{"formula": "intermediate 2 for H2O2 oxidation of the Al-P bond of AlCl2(H2O)-PH2 (AlP cluster model) in aqueous solution", "case": "3 further explicit waters, etchant at 1 mol/L, multistep oxidation; at this point: with the bond whole and a new group other than water on the metal", "xc": "ωB97M-V/SMD//B3LYP-D4", "Wiberg bond index of the Al–P bond to the leaving group": 0.45, "charge of the central Al in Knizia's intrinsic atomic orbital scheme [e]": 1.08, "IAO charge on the leaving P [e]": 0.23}
{"formula": "hydroxylated h-La2O3(0001) with 10.0 OH/nm²", "case": "reaction O-H* + SiH3(NiPr2) → O-SiH3* + HNiPr2 (first ligand exchange), 1.20 nm² slab cell", "xc": "transition-state theory on ωB97M-V//r²SCAN+rVV10", "remark": "r2SCAN+rVV10 missed its lab check on barriers; a higher saddle may lie on the way", "lg(k/s⁻¹), adsorbed state → TS, at 100 °C": 10.0, "lg(k/s⁻¹), adsorbed state → TS, at 200 °C": 10.6, "lg(k/s⁻¹), adsorbed state → TS, at 300 °C": 11.0, "lg(k/s⁻¹), adsorbed state → TS, at 400 °C": 11.3}
{"formula": "amorphous Ga-Zn-O with Ga:Zn = 1:1", "case": "O atom (bonded to 3 Ga; 3.28 Å from the defect) at an O vacancy (charge +2; the missing O was bonded to 2 Ga and 1 Zn; nearest metals Zn at 2.0 Å, Ga at 2.2 Å, Ga at 2.9 Å, Zn at 3.3 Å and Ga at 3.5 Å)", "xc": "DFT-r2SCAN", "remark": "not checked against measurements; a learned potential made the glass; without the cell's charged background, about 0.2 eV higher per unit of positive charge; with the core hole its sign may differ", "initial-state contribution to the O 1s binding energy shift from the average over O atoms in the defect-free film [eV]": 1.08, "initial-state ΔBE(O 1s) vs. the same atom without the defect [eV]": 0.62}
{"formula": "amorphous In-Ga-O with In:Ga = 1:5", "case": "O atom (bonded to 1 In and 2 Ga; 3.68 Å from the defect) at interstitial H (charge -1; as H on metal; nearest metals Ga at 1.6 Å, Ga at 1.7 Å, Ga at 2.7 Å, Ga at 3.1 Å and Ga at 3.1 Å)", "xc": "DFT-r2SCAN", "remark": "not checked against measurements; a learned potential made the glass; usually not the lowest form at this charge; without the cell's charged background, about 0.2 eV higher per unit of positive charge; with the core hole its sign may differ", "initial-state contribution to the O 1s binding energy shift from the average over O atoms in the defect-free film [eV]": -0.34, "initial-state ΔBE(O 1s) vs. the same atom without the defect [eV]": -0.34}
{"formula": "monoclinic ZrO2", "sg": "P21/c", "case": "Pt on Zr's site, charge -3, spin 1/2, about C1 symmetry, nucleus: O with 1 Pt at 2.03 Å and 3 Zr at 2.07 to 2.23 Å, 2.03 Å from the atom with the most spin", "xc": "PBEsol on HSE06 geometries", "remark": "this charge is never the stable one", "isotropic ¹⁷O HFCC [MHz]": -8.78, "¹⁷O anisotropic hfi parameter (A∥ − a)/2 [MHz]": -2.64, "¹⁷O quadrupole coupling constant [MHz]": -3.22, "atomic spin population (Voronoi partitioning) [electrons]": 0.021}
{"formula": "a-InGaZnO4 terminated by OH at an areal density of 6.9 nm⁻²", "case": "band of the Ga-O stretch of OH bonded to Ga (one mode per cell) at the reacting site after the step O-H* + O-AlCl2* → (O)2AlCl* + HCl (earlier: AlCl3 monomer binds at O-H and loses Cl as HCl), lateral cell size 1.2 nm²", "xc": "r²SCAN+rVV10", "remark": "one small patch, and a learned potential made the glass; other bonds also changed, which the equation doesn't show; the product may have lower forms", "mean internuclear distance r of the bonds taking part in the stretch [Å]": 1.789, "interatomic force constant along the bond axis, from the Cartesian Hessian [eV/Å²]": 20.1}
{"formula": "amorphous In-Zn-O with In:Zn = 1:3", "case": "Zn atom (bonded to 4 O; 3.54 Å from the defect) at interstitial H (charge -1; as H on metal; nearest metals Zn at 1.6 Å, In at 1.9 Å, Zn at 2.4 Å, Zn at 3.1 Å and Zn at 3.4 Å)", "xc": "DFT-r2SCAN", "remark": "such values missed their lab check; a learned potential made the glass; usually not the lowest form at this charge", "⁶⁷Zn quadrupolar coupling constant C_Q [MHz]": 27.5, "quadrupolar asymmetry": 0.77}
{"formula": "the reaction AlH(CH3)2* → Al(CH3)2* + H* on Al-terminated RuAl(100) precovered with 11.2 CO per nm²", "case": "1.07 nm² cell", "xc": "r²SCAN+rVV10//rev-vdW-DF2", "remark": "the same calculation in rev-vdW-DF2 missed its lab check on clean surfaces' barriers; an adsorbed state may be short-lived; the surface itself rearranges; the layer rearranges into a higher form than its reference, and a lower one may exist", "barrier height from the adsorbed reactant to the transition state [eV]": 1.00}
{"formula": "O-site N with added F close to the a-Al2O3/a-InGaZnO4 interface", "case": "0.2 Å into the a-InGaZnO4 from interface 1", "xc": "DFT-HSE06", "remark": "one site in one model; a metastable level; the glass itself may hold the carrier; its depth differs with its charge; this method missed its lab check", "(+1/0) charge transition level above the a-InGaZnO4 VBM [eV]": 2.05, "(0/-1) charge transition level above the a-InGaZnO4 VBM [eV]": 2.26}
{"formula": "the reaction CH3C(CH2)CH3* → CH3C(CH2)CH2* + H* on Hf/N-terminated HfN(100)", "xc": "RPBE//rev-vdW-DF2", "remark": "not checked against measurements", "reaction energy for separately adsorbed reactants and products [eV]": -0.62}
{"formula": "2H-AlN", "case": "point defect Pd_{Al}, charge -2, spin 1/2, about Cs symmetry, nucleus: N with 4 Al at 1.89 to 1.91 Å, 3.15 Å from the atom with the most spin", "xc": "DFT-HSE06", "¹⁴N isotropic hyperfine coupling constant [MHz]": 8.08, "nitrogen-14 anisotropic hyperfine parameter (A∥ − a)/2 [MHz]": 1.18, "¹⁴N nuclear quadrupole coupling constant [MHz]": -0.09, "atomic spin population (Voronoi partitioning) [electrons]": 0.025, "Ns↑ − Ns↓ in the atom's PAW sphere [electrons]": 0.003, "net p-electron spin within the atom's projector augmented-wave sphere [electrons]": 0.014}
{"formula": "H/Ge(111) at 1 ML coverage (one H atop each surface Ge)", "case": "band of the antisymmetric deformation of CH3 bonded to Si (6 modes per cell) at the reacting site after the step Ge-H* + SiMe3(NMe2) → Ge-SiMe3* + HNMe2, lateral cell size 1.2 nm²", "xc": "rev-vdW-DF2", "remark": "the product may have lower forms", "mean harmonic wavenumber weighted by IR intensity [1/cm]": 1409}